{"formula": "MgHSCl", "sg": "Pmn21", "xc": "time-dependent LDA", "main EELS peak energy (TDDFT) [eV]": 19.2}
{"formula": "Rh2Tc", "sg": "Cmcm", "xc": "time-dependent r2SCAN", "main EELS peak energy (TDDFT) [eV]": 31.1}
{"formula": "Al2RuRe4", "sg": "I4/mmm", "xc": "time-dependent r2SCAN", "main EELS peak energy (TDDFT) [eV]": 26.3}
{"formula": "Ir15Mo3Li2", "sg": "C2/m", "xc": "time-dependent r2SCAN", "main EELS peak energy (TDDFT) [eV]": 30.5}
{"formula": "NiLaSr2", "sg": "Cmcm", "xc": "time-dependent LDA", "main EELS peak energy (TDDFT) [eV]": 9.3}
{"formula": "Pt2B", "sg": "P63/mmc", "xc": "time-dependent LDA", "main EELS peak energy (TDDFT) [eV]": 31.6}
{"formula": "NaZnAs", "sg": "P4/nmm", "xc": "time-dependent LDA", "main EELS peak energy (TDDFT) [eV]": 13.9}
{"formula": "LiHS", "sg": "Ama2", "xc": "time-dependent LDA", "main EELS peak energy (TDDFT) [eV]": 18.3}
{"formula": "BC2N", "sg": "Pmm2", "xc": "time-dependent LDA", "main EELS peak energy (TDDFT) [eV]": 33.2}
{"formula": "KP3S2", "sg": "P21/m", "xc": "time-dependent LDA", "main EELS peak energy (TDDFT) [eV]": 17.7}
{"formula": "U2CoS5", "sg": "C2/c", "xc": "time-dependent r2SCAN", "main EELS peak energy (TDDFT) [eV]": 20.8}
{"formula": "LiRbS", "sg": "P4/nmm", "xc": "time-dependent LDA", "main EELS peak energy (TDDFT) [eV]": 21.0}
{"formula": "Os2AlSi", "sg": "Fm-3m", "xc": "time-dependent LDA", "main EELS peak energy (TDDFT) [eV]": 24.5}
{"formula": "C14 Laves phase Ru2Zr", "xc": "time-dependent LDA", "main EELS peak energy (TDDFT) [eV]": 22.8}
{"formula": "LiCl3", "sg": "Pnma", "xc": "time-dependent r2SCAN", "main EELS peak energy (TDDFT) [eV]": 20.5}
{"formula": "Al6Cu5Ni", "sg": "P-3m1", "xc": "time-dependent r2SCAN", "main EELS peak energy (TDDFT) [eV]": 18.1}
{"formula": "L12 Al3Yb", "xc": "time-dependent r2SCAN", "main EELS peak energy (TDDFT) [eV]": 15.5}
{"formula": "BeMgCs2Cl6", "sg": "Fm-3m", "xc": "time-dependent LDA", "main EELS peak energy (TDDFT) [eV]": 22.3}
{"formula": "Be2RaCl6", "sg": "C2", "xc": "time-dependent LDA", "main EELS peak energy (TDDFT) [eV]": 22.8}
{"formula": "Re3BeAlSi4", "sg": "P1", "xc": "time-dependent LDA", "main EELS peak energy (TDDFT) [eV]": 22.5}
{"formula": "Rh2ThB2C", "sg": "I4/mmm", "xc": "time-dependent LDA", "main EELS peak energy (TDDFT) [eV]": 30.1}
{"formula": "tetragonal SiS2", "sg": "I-42d", "xc": "time-dependent LDA", "main EELS peak energy (TDDFT) [eV]": 19.6}
{"formula": "Li3P", "sg": "Fm-3m", "xc": "time-dependent LDA", "main EELS peak energy (TDDFT) [eV]": 14.8}
{"formula": "Mo2B", "sg": "Cmcm", "xc": "time-dependent LDA", "main EELS peak energy (TDDFT) [eV]": 25.7}